Computed values

- tetragonal Ag2 Hg1 Se4 Si1 [#121]: PBEsol atomic volume 25.1 Å³ per atom